First-principles data

Within optB86b-vdW on r²SCAN geometries, Ca migration by the vacancy mechanism in OsAl (Pm-3m) (on Al's site, paired with a vacancy of Al) (remark: not checked against measurements; in the lowest pair an atom of Os has filled the Al vacancy and left its own site empty) is found to have a binding energy of the solute–vacancy pair (positive values mean binding) of 0.72 eV.
Within DFT-r2SCAN, cobalt in an interstitial position (Co<sub>i</sub>) in 3C-carborundum (charge +1, 2 unpaired electrons) is found to have a cobalt–silicon separation for the 4th to 6th closest neighbouring silicon atoms of 2.37 angstrom and a Co–Si stretching force constant for the 4th to 6th nearest Si atoms of 3.4 eV/Å².
a short-circuited CoSi<sub>2</sub>(001)/HfO<sub>2</sub>(001)/CoSi<sub>2</sub>(001) capacitor with a ferroelectric Pca2_1 film and Co-terminated electrodes (8 cation planes thick, fluorite-type CoSi2 strained to fit the film, abrupt single-domain model, polarization counted from cubic fluorite, polarized from bottom to top, with one O moved from the film's outermost layer into the electrode at the bottom interface, one per 52 Å², neutral cell, planes counted from the interface that the polarization points away from) was studied in r²SCAN+rVV10 (remark: not checked against measurements; the electrode is strained by up to 5.6%), where its LDOS at E<sub>F</sub> (cation plane 1) equals 0.072 per eV per cation, its LDOS at E<sub>F</sub> (cation plane 2) equals 0.0049 per eV per cation, its LDOS at E<sub>F</sub> (cation plane 3) equals 0.00051 per eV per cation, its LDOS at E<sub>F</sub> (cation plane 4) equals 3.4e-05 per eV per cation, its LDOS at E<sub>F</sub> (cation plane 5) equals 5e-05 per eV per cation and its LDOS at E<sub>F</sub> (cation plane 6) equals 0.00076 per eV per cation.
The reaction Hf* + 4 F* + TMEDA(g) → Hf vacancy + HfF4(TMEDA)(g) (TMEDA = tetramethylethylenediamine) at a top Hf atom (originally bonded to 6 F) on amorphous HfOF2 (1.39 nm² cell) was studied in r²SCAN+rVV10 (remark: not checked against measurements; one site of one small amorphous model), where its overall reaction energy per removed atom equals 0.79 eV.
Within DFT-r2SCAN, chlorine in an interstitial position (Cl<sub>i</sub>) in hexagonal AlTi<sub>2</sub>N (P6<sub>3</sub>/mmc, No. 194) (most stable site, Cl next to 2 Ti and 3 Al, Cl taken from Cl2 gas) (remark: not checked against measurements) is found to have a solution energy E<sub>sol</sub> excluding zero-point energy of 1.94 eV and a solution energy E<sub>sol</sub> including zero-point energy of 1.98 eV.
Within PBEsol ΔSCF on r²SCAN+rVV10 geometries, a C atom (bonded to 3 H and C) of intact adsorbed EtOH on Cu<sub>2</sub>O(111) (clean surface) (coverage 0.81 per nm²) (remark: its lab check passed, but had no case like this; another termination may be more stable; the surface is metastable, as it has a lower form; includes a rearrangement of the slab) is found to have a C 1s BE (vs. E<sub>vac</sub> of the adsorbate-free surface, one-point calibration to experiment) of 290.29 eV.
Within HSE06 ΔSCF on r²SCAN geometries, an In atom (neighbours O at 2.07, 2.07, 2.07, 2.11 and 2.34 Å; nearest metal Ga at 3.09 Å) in amorphous In-Ga mixed oxide with a molar In-to-Ga ratio of 2:1 (defect-free, quenched sample 6) (remark: not checked against measurements; a learned potential made the glass) is found to have an In 3d BE shift vs. mean In BE of the defect-free film of 0.00 eV.
Within LC-ωPBE-D3(BJ)/SMD//B3LYP-D4, Ga–As bond scission in GaCl<sub>2</sub>(H<sub>2</sub>O)-AsH<sub>2</sub>, a molecular model of GaAs, via acidic hydrolysis with H<sub>3</sub>O⁺ in water (3 further explicit waters, etchant at 1 mol/L, hydrolysis) (remark: this method missed its lab check; includes the metal's uptake of water; the metal may hold too few waters) is found to have a ΔG(intermediate) vs. separated reactants (bond intact, no new ligand on the metal except H2O, 25 °C) of 22.2 kJ mol⁻¹.